{"compound": "Pca2_1 HfO2 (001) slab in vacuum (6 cation layers)", "system": "polar along c, 1 O removed from each face per 26 Å² cell and 2 Cl added per O removed, polarity labels refer to the as-cut slab", "method": "HSE06 on r²SCAN+rVV10 geometries", "remark": "not checked against measurements; the film left that phase as it relaxed, and what it became depends on the search", "excess energy per surface area (mean of both faces, relative to the crystal and free HCl and H2O at 0 K) [J/m²]": 1.047, "energy relative to the bulk monoclinic (P21/c) phase and free HCl and H2O at 0 K [meV per cation]": 357.8, "vacuum level at the polarization's positive face minus that at its negative face [eV]": -0.11}